Calculated properties

| Crystal | Space group | Functional | Energy of formation [eV/atom] |
|---|---|---|---|
| ReRh2 | Immm, orthorhombic | DFT (PBEsol) | -0.14 |